First-principles data

formula & space group & system & theory & remark & result \\
\hline
one N atom on free-standing graphene with a divacancy whose 4 rim atoms each carry one H & - & - & r²SCAN+rVV10 & barely checked against measurements; a lower state that displaces an atom of the sheet isn't counted & BE at the most stable site (vs. gas-phase atom, positive if bound) 1.66 eV; adsorption energy referenced to ½ N$_{2}$, at the deepest site 3.12 eV; energy of the most stable site referenced to the pristine-sheet adatom -1.20 eV \\
hexagonal WC & No. 187 & Rh diffusing by the vacancy mechanism, occupying the C lattice site, associated with a missing C atom & RPBE on r²SCAN geometries & the same calculation in r2SCAN missed its lab check; an upper bound & activation energy for diffusion with a frozen-in vacancy concentration 2.46 eV \\
a-Al$_{2}$O$_{3}$-coated a-InGa$_{3}$Zn$_{2}$O$_{8}$ & - & Al atom (bonded to 4 O at 1.76 to 1.88 Å and 1 N at 1.98 Å; bonded to the added N; 3.2 Å into the amorphous Al2O3 from the interface) at an O vacancy with added N (charge +5; 5.0 Å into the amorphous Al2O3 from the interface) in a stack & HSE06 ΔSCF & atoms' shifts narrowly missed their lab check; one small model of the interface; includes a wider rearrangement of the stack; atoms move off their sites; the frozen core made Al's shifts 12% off in test molecules & Al 2p binding energy shift relative to the average inside the defect-free amorphous Al$_{2}$O$_{3}$ 1.45 eV \\
tetragonal SrTiO$_{3}$ & No. 140 & Ni$_\text{Ti}$ center, charge -1, spin 1/2, about C1 symmetry, nucleus: Ni with 6 O at 1.90 to 2.06 Å, part of the defect and with the most spin & r²SCAN on HSE06 geometries & some of the distortion may be the host's own & Voronoi spin population of the atom 0.908 electrons \\
aqueous-phase [Pt(C$_{2}$H$_{4}$NO$_{2}$)(OH)(H$_{2}$O)] & - & square planar, singlet, ligand bound by 1 amine N and 1 carboxyl O; ligand, in any protonation state: glycinate & B3LYP-D4/C-PCM with no outer waters & - & O–H bond length for the most positively charged H 0.974 Å; zero-point energy 287.7 kJ/mol; Pt coordination number 4 \\
fourth transition state for breaking the Si-O bond of SiF$_{3}$-OSi(OH)$_{3}$ by H$_{3}$PO$_{4}$ in water, with SiF$_{3}$-OSi(OH)$_{3}$ as a cluster model of SiO$_{2}$ & - & 6 further explicit waters, etchant at 1 mol/L, associative path; at this point: Si-O breaks and H transfer & B3LYP-D4/C-PCM & - & Si–O distance to the leaving group 2.850 Å; absolute value of the imaginary frequency 44 cm^-1 \\
palladium at the coincidence-lattice interface of rhodium (111) with the (0001) face of β-phase Si$_{3}$N$_{4}$ & - & interfacial solute density of one atom per 1.56 nm², 25:3 surface cells in coincidence at 30°, Si$_{3}$N$_{4}$ side strained by 2% and 2% & r²SCAN & this method missed its lab check; an idealized interface, with no sites tried inside the Si3N4; the host has moments that may be an artifact; the fracture surfaces are metastable; includes a transfer of charge that parted faces wouldn't have & Rice-Wang change in cleavage work per impurity atom (negative when embrittling), impurity left on the Si$_{3}$N$_{4}$ side of the cleaved interface 0.44 eV; solute-induced change in the work of separation per unit area, with the solute left on the Si$_{3}$N$_{4}$ fracture surface 0.05 J/m2 \\
GaN & - & Mg$_\text{Ga}$–B$_\text{Ga}$ complex, lowest-energy structure taken separately for each charge & r²SCAN & not checked against measurements & relaxation volume in charge state 0 -3.9 Å^3; slope of the defect formation energy versus biaxial strain in the (001) plane (tensile positive) for charge state 0 10 meV/%; rate of change of the formation energy with uniaxial-stress tensile strain along [100], q = 0, lowest value over orientations -19 meV/%; dE_f/dε for uniaxial stress ∥ [100] (ε > 0 in tension, q = 0, max. over orientations) 37 meV/% \\
rutile GeO$_{2}$:Ta (P42/mnm) with Ta_Ge on 2.08% of Ge sites, 7.5×10²⁰ cm⁻³ & - & host at its undoped r2SCAN lattice constants, with an ordered array of neutral impurities & r²SCAN & not checked against measurements; dopant states pin the Fermi level, so the carrier count is an estimate & SOC correction to E$_{F}$ − E$_{C}$ in a rigid-band model of the pristine host at equal electron density 0.000 eV \\
amorphous oxide with a metal composition of In:Ga:Zn = 3:1:2 & - & In atom (bonded to 5 O and 1 H; to 6 O without the defect; 2.25 Å from the defect) at an O vacancy holding two H (charge 0; as two H on metals; the missing O was bonded to 4 In; nearest metals In at 2.1 Å, In at 2.2 Å, In at 2.5 Å, In at 2.5 Å and Ga at 3.6 Å) & r²SCAN & such values missed their lab check, which had only other elements; a learned potential made the glass; the sign means little, as η is near 1 & ¹¹⁵In nuclear quadrupole coupling constant (C_Q) -158 MHz; asymmetry parameter of the nuclear quadrupole interaction 0.91 \\
beta-Si3N4 & P63/m & Ti on Si's site next to a vacancy of N, on the N site with 3 Si neighbours at a mean 1.73 Å, net spin 0 μB at charge +3 and 1 μB at charge +2, in a metastable form at charge +2 & HISS & it has rearranged away from the named sites; one charge is never the lowest (negative U); such values missed their lab check & photoluminescence linewidth at 0 K for recombination of a conduction-band electron with the defect in charge state +3 0.58 eV \\
amorphous In-Ga-Zn oxide (In:Ga:Zn = 4:1:1) & - & In atom (with a share of the trapped electrons; neighbours O at 2.19, 2.32, 2.33 and 2.62 Å; nearest metal In at 2.94 Å; 1.34 Å from the defect) at an O vacancy (charge 0; the missing O was bonded to 2 In and 1 Ga; nearest metals In at 1.3 Å, In at 1.9 Å, Ga at 2.6 Å, Zn at 3.1 Å and In at 3.9 Å) & HSE06 ΔSCF on r²SCAN geometries & not checked against measurements; a learned potential made the glass & In 3d BE shift vs. mean In BE of the defect-free film 0.04 eV \\